Computed values

LDA gives the (100) facet of lead tin telluride Pb$_4$SnTe$_5$ in Immm, No. 71 (6.8 Å thick layer) (remark: doubtful) an E$_{vac}$ − E$_F$ of 4.47 eV.
r2SCAN+D4 gives a (100)-oriented intermetallic Cu$_7$Al$_3$ surface in C2/m, No. 12 (6.4 Å thick layer) an E$_{vac}$ − E$_F$ of 4.46 eV.
r2SCAN+D3(BJ)-ATM+SOC gives a (010)-oriented Ta$_2$NbAsP$_2$ surface in Amm2, No. 38 (10.0 Å thick layer) an E$_{vac}$ − E$_F$ of 4.29 eV.
HSE gives a (10$\bar{1}$1)-oriented slab of iron aluminum germanide Fe$_3$AlGe (approximately 8 Å thick, indexed in the ordered unit cell, with In on the outermost Al sites) (remark: doubtful) an E$_{vac}$ − E$_F$ of 4.58 eV.
TASK gives a (10$\bar{1}$0)-oriented intermetallic TiPt$_2$Ga surface in P6$_3$/mmc, No. 194 (3.6 Å thick layer) an E$_{vac}$ − E$_F$ of 3.97 eV.
HSE gives a (010)-oriented slab of AuAsTe (approximately 8 Å thick, indexed in the ordered unit cell, with Bi on the outermost As sites) an E$_{vac}$ − E$_F$ of 4.28 eV.
rev-vdW-DF2 gives the (010) surface of MoAs2 in C2/m (9.8 Å film) an E$_{vac}$ − E$_F$ of 4.84 eV.
GGA-PBEsol gives a (001)-oriented FeTeO$_3$F surface in P2$_1$/c, No. 14 (12.3 Å thick layer) (remark: not the ground state) an E$_{vac}$ − E$_F$ of 5.04 eV.